Simulation summary

r2SCAN+rVV10 predicts that a substitutional aluminum impurity at the zinc site (Al_Zn) in La2Rh4ZnGa3 in P-4m2, No. 115 (1 out of 4) has a DOS near E_F (about ±0.4 eV) of 0.475 states/eV per atom.
HISS gives Cu5In in P-62m, No. 189 a DOS near E_F (about ±0.4 eV) of 0.219 states/eV per atom.
r2SCAN predicts that Mn4FeNi3Ge4 in Imm2, No. 44 has a DOS near E_F (about ±0.4 eV) of 0.458 states/eV per atom, a spin polarization P close to the Fermi level of -23.48 % and a largest single-site spin moment (m_max) of 3.768 μ_B.
r2SCAN gives a neutral magnesium vacancy defect (v_Mg) in Mg2PdZn5 in I4/mmm, No. 139 (supercell size: 32 atoms) a DOS near E_F (about ±0.4 eV) of 0.289 states/eV per atom.
TM predicts that a neutral platinum antisite on the tellurium site (Pt_Te) in Ti6PtTe2 in P-62m, No. 189 (supercell size: 27 atoms) has a DOS near E_F (about ±0.4 eV) of 0.958 states/eV per atom.
r2SCAN gives a substitutional niobium impurity at the tantalum site (Nb_Ta) in TaWCo9Cu in R3m, No. 160 (1 out of 4) a DOS near E_F (about ±0.4 eV) of 0.743 states/eV per atom, a spin polarization P close to the Fermi level of -60.86 %, a total magnetic moment per cell of 38.96 μ_B and a largest single-site spin moment (m_max) of 1.641 μ_B.
PBEsol gives YHfGe in P4/nmm, No. 129 a DOS near E_F (about ±0.4 eV) of 0.804 states/eV per atom.
PBEsol gives a substitutional aluminum impurity at the germanium site (Al_Ge) in Ca2PtGe3 in P6/mmm, No. 191 (1 out of 12) a DOS near E_F (about ±0.4 eV) of 0.334 states/eV per atom.
PBEsol+D3(BJ) gives neutral hydrogen at an interstitial site (H_i) in BaSbAs2 in C2/m, No. 12 (supercell size: 32 atoms) a DOS near E_F (about ±0.4 eV) of 0.264 states/eV per atom.
PBEsol predicts that a substitutional indium impurity at the gallium site (In_Ga) (4-fold site) in Ca2Ag4ZnGa3 in C222, No. 21 (1 out of 9) has a DOS near E_F (about ±0.4 eV) of 0.464 states/eV per atom.
BEEF-vdW gives a neutral Si vacancy in Ta5Ga2Si in Fmmm (32-atom cell) a DOS near E_F (about ±0.4 eV) of 0.555 states/eV per atom.
TM predicts that Hf5Zr2C3N4 in Cm has a DOS near E_F (about ±0.4 eV) of 0.241 states/eV per atom.